Computed values

DFT (r2SCAN) gives MnFe6Co intermetallic [P4/mmm] an electronic density of states near the Fermi level (within about 0.4 eV) of 0.722 states/eV per atom, a spin polarization around the Fermi energy of -33.04 % and a maximum spin magnetic moment on a single atom of 2.919 Bohr magnetons.